DFT results

According to ωB97M-V/SMD//B3LYP-D4 with no outer waters, the aqueous conversion of [Fe(NO3)2(H2O)3] (pentagonal bipyramidal, quintet, ligand bound by 4 O) to [Fe(NO3)2(H2O)4] (octahedral, quintet, ligand bound by 2 O) (balanced by liquid water; ligand, in any protonation state: nitrate) (remark: not checked against measurements) has a change in standard Gibbs free energy at 25 °C of 14.6 kJ/mol. At the DFT-PBEsol level, the band of the antisymmetric Hf-Cl stretch of Cl bonded to Hf (mixed with the torsion of OH bonded to Si; one mode per cell) at the reacting site before the step O-HfCl3* + H → O-HfCl2* + HCl (earlier: HfCl4 binds at O-H and loses Cl as HCl) on hydroxylated (101) face of α-cristobalite SiO₂ with 4.9 OH nm⁻² present as single silanols (supercell cross-section 1.6 nm²) (remark: such values missed their lab check in r2SCAN+rVV10; less sure, as it couples to atoms that were held) shows a harmonic vibrational frequency of 368 1/cm. According to DD-r²SCAN, the complex formed by substitutional W on the Hf site and the Hf vacancy in monoclinic hafnium oxide in P2₁/c (net spin moment: 0 μB for charge -2, 1 μB for charge -3) has an E(−3/−2) - E_VBM of 4.29 eV and an E_CBM - E(−3/−2) of 2.29 eV. According to HISS, a Si vacancy near the interface between SiO₂ and relaxed Si₀.₇₅Ge₀.₂₅(001) (d = 7.9 Å from interface 1 into Si₀.₇₅Ge₀.₂₅, Ge_1Si_3 coordination, Fermi level at the Si₀.₇₅Ge₀.₂₅ valence-band maximum, Si reference) (remark: one site in one model; the defect moves or rebonds away from this site; not checked against measurements) has a formation energy (q = -1) of 5.11 eV.